compound; symmetry; method; result
K₂ThPbSeS₃; Pm, No. 6; GGA-PBEsol; "lowest zone-center optical phonon frequency (negative if imaginary) 45.90 cm⁻¹; one-third of the trace of the high-frequency dielectric tensor 5.803; direction-averaged n(0) 2.409"
AlBN₂; Cm, No. 8; r2SCAN+rVV10; "lowest zone-center optical phonon frequency (negative if imaginary) 249.4 cm⁻¹; directionally averaged lattice thermal conductivity κL at 300 K 216.6 W/mK; average κL at 300 K (isotopically pure) 224.0 W/mK"
CaHN; Pnma; GGA-PBEsol; "lowest zone-center optical phonon frequency (negative if imaginary) 139.6 cm⁻¹; one-third of the trace of the high-frequency dielectric tensor 4.886; direction-averaged n(0) 2.211"
corundum-type Mn₂O₃; -; PET-OMat-S (machine-learned potential); lowest zone-center optical phonon frequency (negative if imaginary) -344.8 cm⁻¹